Computed values

## In<sub>2</sub>CoO<sub>4</sub> in Fd-3m, #227
hybrid DFT (HSE06) results
remark: doubtful
theoretical widest band gap in the vicinity of the Fermi level: 2.138 eV

## chalcopyrite AlAgTe<sub>2</sub>, Ag-site Fe (Fe<sub>Ag</sub>), site fraction 1/8
r2SCAN+rVV10 results
theoretical widest band gap in the vicinity of the Fermi level: 0.783 eV
theoretical energy separation between the highest filled and lowest empty states: 0.783 eV
observed: undoped AlAgTe2 (chalcopyrite, I-42d): band gap 2.2 eV

## 2H-SnS<sub>2</sub> in P-3m1, #164, S-site Te (Te<sub>S</sub>), site fraction 1/18
r2SCAN+D3(BJ) results
theoretical widest band gap in the vicinity of the Fermi level: 1.370 eV
theoretical energy separation between the highest filled and lowest empty states: 1.370 eV
observed: undoped SnS2 (hexagonal, P-3m1): band gap 2.3 eV

## 4H-ZnS in P6<sub>3</sub>mc, #186
DSH results
theoretical widest band gap in the vicinity of the Fermi level: 4.076 eV
theoretical energy separation between the highest filled and lowest empty states: 4.076 eV
observed: band gap 3.85 eV (4H)

## GeHfO<sub>3</sub> in R3m, #160
B3LYP results
theoretical widest band gap in the vicinity of the Fermi level: 5.255 eV
theoretical energy separation between the highest filled and lowest empty states: 5.255 eV

## Hf<sub>2</sub>PbBaO<sub>6</sub> in Amm2, #38, Pb-site Ga (Ga<sub>Pb</sub>), site fraction 1/4
DFT (PBEsol) results
remark: doubtful
theoretical widest band gap in the vicinity of the Fermi level: 1.530 eV

## HfGeO4 in I41/a, Ru substituting for Hf, 25% Ru
hybrid DFT (HSE06) results
theoretical widest band gap in the vicinity of the Fermi level: 2.228 eV
theoretical energy separation between the highest filled and lowest empty states: 2.228 eV
total spin moment m<sub>s</sub> of the cell: 2 Bohr magnetons

## Ga4Al4Se7S in P3m1
r2SCAN+rVV10 results
theoretical widest band gap in the vicinity of the Fermi level: 1.373 eV
theoretical energy separation between the highest filled and lowest empty states: 1.373 eV

## CuLaCaSe<sub>2</sub>Te in Cmcm, #63, neutral Ca vacancy (V<sub>Ca</sub>), 36-site supercell
hybrid DFT (HSE06) results
theoretical widest band gap in the vicinity of the Fermi level: 1.624 eV
theoretical energy separation between the highest filled and lowest empty states: 0.000 eV

## SnGe<sub>5</sub>Se<sub>5</sub>Te in P3m1, #156
hybrid DFT (HSE06) results
theoretical widest band gap in the vicinity of the Fermi level: 0.598 eV
theoretical energy separation between the highest filled and lowest empty states: 0.598 eV

## CuI, neutral Cu vacancy (V<sub>Cu</sub>) in a sheet, 36-site supercell
DFT (r2SCAN) results
theoretical widest band gap in the vicinity of the Fermi level: 2.696 eV
theoretical energy separation between the highest filled and lowest empty states: 0.000 eV

## ZnRaPF in P4/nmm, #129, Ra-site Ba (Ba<sub>Ra</sub>), 12.5% Ba substitution
hybrid DFT (HSE06) results
theoretical widest band gap in the vicinity of the Fermi level: 1.126 eV
theoretical energy separation between the highest filled and lowest empty states: 1.126 eV

## ordered Mg<sub>0.25</sub>Cd<sub>0.75</sub>S in P3m1, #156, Mg-site Cu (Cu<sub>Mg</sub>), site fraction 1/4
RS-DDH results
theoretical widest band gap in the vicinity of the Fermi level: 1.298 eV
total spin moment m<sub>s</sub> of the cell: 1 Bohr magnetons
max. atomic spin moment m<sub>s</sub>: 0.529 Bohr magnetons

## SnZrRa<sub>2</sub>O<sub>6</sub> in Fm-3m, #225, Ra-site Rb (Rb<sub>Ra</sub>), site fraction 1/8
hybrid DFT (HSE06) results
theoretical widest band gap in the vicinity of the Fermi level: 4.806 eV
max. atomic spin moment m<sub>s</sub>: 0.044 Bohr magnetons

## TlOsCl<sub>6</sub> in R-3m, #166
HISS results
theoretical widest band gap in the vicinity of the Fermi level: 2.694 eV
theoretical energy separation between the highest filled and lowest empty states: 2.694 eV
max. atomic spin moment m<sub>s</sub>: 2.037 Bohr magnetons

## WSnS4 in P-3m1
CAM-B3LYP results
theoretical widest band gap in the vicinity of the Fermi level: 2.936 eV
theoretical energy separation between the highest filled and lowest empty states: 2.936 eV